Simulation summary

Bi₄Te₂Se (#166), ε_[1-100] = +1.6%, uniaxial
functional: PBE+D3(BJ)
strain energy: 1.281 meV atom⁻¹
applied uniaxial stress (σ > 0 for tension): 0.788 GPa

Ag₃PO₄ (#15), (010) biaxial strain, ε = +1%
functional: PET-OMat-S (machine-learned potential)
strain energy: 0.631 meV atom⁻¹
average in-plane stress (tensile positive): 0.680 GPa

Ge5Si9 (Cm), +3.6% shear strain between [001] and [010]
functional: Tersoff (force field)
strain energy: 5.533 meV atom⁻¹
shear stress component: 2.358 GPa

ordered YSc₀.₅In₀.₅N₂ (#160), (0001) biaxial strain, ε = -1.5%
functional: PET-MAD-S 1.6 (machine-learned potential)
strain energy: 7.404 meV atom⁻¹
average in-plane stress (tensile positive): -6.063 GPa

MoSSe (#164), ε_[0001] = +1.5%, uniaxial
functional: GFN1-xTB (tight binding)
remark: doubtful: it relaxed to a cell whose proportions differ from the given one's by over 8%
strain energy: 0.878 meV atom⁻¹
applied uniaxial stress (σ > 0 for tension): 0.937 GPa

In5P4As (I-4m2), +1.5% biaxial strain in the (001) plane, other dimensions held
functional: PET-MAD-S 1.6+D3(BJ) (machine-learned potential)
strain energy: 4.981 meV atom⁻¹
average in-plane stress (tensile positive): 1.991 GPa

hexagonal BaTiS₃ (#194), ε_[1-100] = -1%, uniaxial
functional: SevenNet-0+D3(BJ) (machine-learned potential)
strain energy: 0.431 meV atom⁻¹
applied uniaxial stress (σ > 0 for tension): -0.627 GPa

CoNi₃Si₈ (#47), (001) biaxial strain, ε = -1%
functional: GGA-PBE
strain energy: 2.482 meV atom⁻¹
average in-plane stress (tensile positive): -2.827 GPa

ordered GaP₀.₅As₀.₅ (#6), +2.4% biaxial strain in (010), no Poisson relaxation
functional: GGA-PBE
strain energy: 13.20 meV atom⁻¹
average in-plane stress (tensile positive): 3.713 GPa

MoSTe (#164), (0001) biaxial strain, ε = +0.8%
functional: SevenNet-l3i5+D3(BJ) (machine-learned potential)
strain energy: 1.250 meV atom⁻¹
average in-plane stress (tensile positive): 1.178 GPa

ordered Hf₀.₇₅Ti₀.₂₅O₂ (#71), (001) biaxial strain, ε = +2.25%
functional: GGA-PBEsol
remark: doubtful
strain energy: 20.81 meV atom⁻¹

NbAsO5 (P4/nmm), -1% uniaxial strain along [110]
functional: MACE-MPA-0+D3(BJ) (machine-learned potential)
strain energy: 0.576 meV atom⁻¹
applied uniaxial stress (σ > 0 for tension): -1.360 GPa

SrC₂N₂S₂ (#15), ε_[010] = -1.6%, uniaxial
functional: GGA-PBE
strain energy: 0.382 meV atom⁻¹
applied uniaxial stress (σ > 0 for tension): -0.384 GPa

cubic SrTiO₃, ε_[111] = +1.6%, uniaxial
functional: GGA-PBE
strain energy: 2.510 meV atom⁻¹
applied uniaxial stress (σ > 0 for tension): 4.251 GPa

tetragonal Ta (#136), (001) biaxial strain, ε = +1%
functional: EAM (force field)
strain energy: 3.763 meV atom⁻¹
average in-plane stress (tensile positive): 3.254 GPa

In₂GaTe₂Se (#156), (0001) biaxial strain, ε = -3%
functional: PET-OMAD-S (machine-learned potential)
strain energy: 10.06 meV atom⁻¹
average in-plane stress (tensile positive): -2.053 GPa

14H-SiC, (0001) biaxial strain, ε = -1.2%
functional: GFN1-xTB (tight binding)
strain energy: 5.103 meV atom⁻¹
average in-plane stress (tensile positive): -6.137 GPa

zinc-blende ZnS (#216), (001) biaxial strain, ε = -3.6%
functional: GGA-PBEsol
strain energy: 16.22 meV atom⁻¹
average in-plane stress (tensile positive): -3.745 GPa

HInO₂ (#31), ε_[001] = +1.5%, uniaxial
functional: PET-OMat-S (machine-learned potential)
strain energy: 1.060 meV atom⁻¹
applied uniaxial stress (σ > 0 for tension): 2.222 GPa

Tl₂SiF₆ (#225), (111) biaxial strain, ε = -3%
functional: GGA-PBEsol
strain energy: 2.938 meV atom⁻¹
average in-plane stress (tensile positive): -0.904 GPa

beta-BiI, ε_[100] = +3%, uniaxial
functional: PBE+D3(BJ)
strain energy: 1.457 meV atom⁻¹
applied uniaxial stress (σ > 0 for tension): 0.395 GPa

HfSSe (#10), (100) biaxial strain, ε = +1.5%
functional: PBE+D3(BJ)
strain energy: 4.169 meV atom⁻¹
average in-plane stress (tensile positive): 2.188 GPa

BaH2 (Pnma), +2.4% uniaxial strain along [100]
functional: CHGNet 0.3.0+D3(BJ) (machine-learned potential)
strain energy: 0.963 meV atom⁻¹
applied uniaxial stress (σ > 0 for tension): 0.489 GPa

Hf₄Al₂CN (#164), (0001) biaxial strain, ε = -1.6%
functional: PET-OMat-S (machine-learned potential)
strain energy: 7.350 meV atom⁻¹
average in-plane stress (tensile positive): -4.718 GPa